Calculated properties

| Compound | Symmetry | Case | Functional | Remark | Result |
|---|---|---|---|---|---|
| (001)-oriented tetragonal P4mm PbTiO₃ sandwiched between SrO-terminated SrRuO₃(001) (bottom) and Ir(001) (top), with the electrodes shorted | - | 17-cation-plane film with TiO₂ terminations, cubic-perovskite SrRuO₃ and fcc Ir matched to the film in-plane lattice, sharp interfaces, single domain, P pointing toward the bottom interface | r²SCAN+rVV10 | not checked against measurements; carriers spilled into the film in r2SCAN+rVV10, so barriers and fields reflect a pinned band edge, not the interface | zero-field out-of-plane polarisation of the structure at the centre of the film 79.2 μC cm⁻²; D-field in the middle of the film 77.5 μC cm⁻² |
| decomposition of surface-bound Al(C₂H₅)₂ to surface-bound Al(C₂H₅) and C₂H₅ on aluminum-terminated Ni₂Al₃(10-11) | - | - | rev-vdW-DF2 | this method missed its lab check; the saddle has no imaginary mode on a rigid slab | forward activation barrier from the adsorbed reactant 0.02 eV |
| α-cristobalite SiO₂(101) with a single-silanol density of 4.9 × 10^14 cm⁻² | - | etch step (*NH)3SiF + HF(g) + NH3(g) → (*NH)2SiF2 + *NH2 + NH3(g) (HF breaking the Si-N back bond, with NH3 as the proton's relay; NH in place of three of the site's O neighbours), A = 1.63 nm² per surface cell | HSE06-D3(BJ)//r²SCAN+rVV10 | not checked against measurements | energy of the separated products relative to the separated reactants -0.43 eV; lowest reaction energy found among the sites, separated reactants to separated products -0.58 eV; energy of the adsorbed product state with respect to the separated reactants -1.04 eV; desorption energy (E_des) of the gas-phase product 0.61 eV |
| a shorted capacitor of polar (Pca21) Hf0.5Zr0.5O2 (111) between Ir(111) electrodes | - | 6 cation planes thick, ordered alloy, fcc Ir strained to fit the film, abrupt single-domain model, polarization counted from cubic fluorite, with 1/2 O added for each outermost cation at its top interface, polarized away from the top interface, at the interface that the polarization points toward | r²SCAN+rVV10 | not checked against measurements | number of contacts from film O to electrode Ir, normalized by interface area 6.6 per nm²; min. contact length (film O to electrode Ir) 2.03 angstrom; mean interfacial bond length between film O and electrode Ir 2.08 angstrom; number of contacts from film Zr to electrode Ir, normalized by interface area 15.5 per nm²; min. contact length (film Zr to electrode Ir) 2.91 angstrom; mean interfacial bond length between film Zr and electrode Ir 3.34 angstrom |
| free-standing 8-cation-layer (10-10) slab of hexagonal P-3m1 La₂O₃ | - | bare slab, Miller indices for a 3.9 × 3.9 × 6.1 Å cell | r²SCAN+rVV10 | not checked against measurements | cation Bader charge averaged over cation layer 1 (layer 1 at the face with the higher vacuum level) 2.05 e; cation Bader charge averaged over cation layer 2 (layer 1 at the face with the higher vacuum level) 2.08 e; cation Bader charge averaged over cation layer 3 (layer 1 at the face with the higher vacuum level) 2.08 e; cation Bader charge averaged over cation layer 4 (layer 1 at the face with the higher vacuum level) 2.08 e; cation Bader charge averaged over cation layer 5 (layer 1 at the face with the higher vacuum level) 2.08 e; cation Bader charge averaged over cation layer 6 (layer 1 at the face with the higher vacuum level) 2.08 e |
| ordered Mg₀.₇₅Cd₀.₂₅Te | P-43m, cubic | substitutional Ni on the Mg site, atomically ordered alloy | hybrid DFT (HSE06) | this method missed its lab check | q_max (stable charge states) 0.00 e; lowest stable net charge -1 e |
| ZrN(100) surface carrying 4.8 adsorbed sulfur atoms per nm², with no adsorbates beforehand | - | A = 0.84 nm² per surface cell | r²SCAN+rVV10 | a rebuilt layer, which a real surface needn't reach | total number of ruptured back bonds in the cell 6 |
| TiSi₂ | Fddd, orthorhombic | I bound to the Ti vacancy, 4 Ti and 10 Si neighbouring I, after migration of one Si from its own sublattice to that of Ti | r²SCAN+rVV10 on rescaled r²SCAN geometries | not checked against measurements; the small cell strains the interstitial, raising its energy | interstitial I–vacancy binding energy without zero-point correction (positive = attractive) 2.50 eV; trapping energy of interstitial iodine at the vacancy (positive if trapping is favourable, including r2SCAN zero-point energy) 2.50 eV |